First-principles data

Q: What does r2SCAN+rVV10 give for the (11-20) surface of InGa2AlSb4 in R3m (11.0 Å film) (remark: doubtful: it includes the strain energy of another functional's geometry)?
A: The surface formation energy is 0.63 J/m^2.

Q: What does PET-OMAD-S (machine-learned potential) give for a tetragonal Sr₂ZrTiO₆(100) slab in I4/m (5.6 Å thick layer)?
A: The surface formation energy is 0.98 J/m^2.

Experimentally, Al2O3 (phase not stated) has a mean surface energy of 0.905 J/m² (polycrystal).
Q: What does PBE+D3 give for the (100) surface of θ-Al2O3 in C2/m (11.6 Å film)?
A: The surface formation energy is 0.93 J/m^2.

Q: What does DFT-PBEsol give for a monoclinic HfZrO₄(010) slab in P2₁/c (7.3 Å thick layer)?
A: The surface formation energy is 1.35 J/m^2.

Q: What does DFT-PBEsol give for a B2 RuAl(110) slab (8.4 Å thick layer)?
A: The surface formation energy is 2.51 J/m^2.

Q: What does DFT-PBEsol give for a monoclinic AlTaO₄(100) slab in C2/m (5.8 Å thick layer)?
A: The surface formation energy is 0.74 J/m^2.

Q: What does optB88-vdW give for a zinc-blende InBi(110) slab (9.5 Å thick layer) (remark: doubtful: it includes the strain energy of another functional's geometry)?
A: The surface formation energy is 0.34 J/m^2.

Q: What does DFT-PBEsol give for an orthorhombic PbSi₂Ge₃(010) slab in Imm2 (12.2 Å thick layer)?
A: The surface formation energy is 1.05 J/m^2.